First-principles data

Task: estimate the HSE06 hybrid DFT result for Si3GeO8 (C2) (remark: doubtful: it includes the strain energy of another functional's geometry).
Answer: energy of mixing from SiO2 and GeO2 in the P41212 structure 4.820 meV/atom

Task: estimate the DFT (PBE) result for SiGeO4 (C2221) (remark: doubtful: it includes the strain energy of another functional's geometry).
Answer: energy of mixing from SiO2 and GeO2 in the P41212 structure 15.68 meV/atom